Simulation summary

decomposition of adsorbed Ir(CH2CCH2)(CO)3 to adsorbed Ir(CO)3 and adsorbed CH2CCH2 on the Ir(111) surface; optB88-vdW//rev-vdW-DF2 (remark: the same calculation in rev-vdW-DF2 missed its lab check; a lower path, on which other bonds change too, may exist); transition-state energy relative to the adsorbed reactant 0.90 eV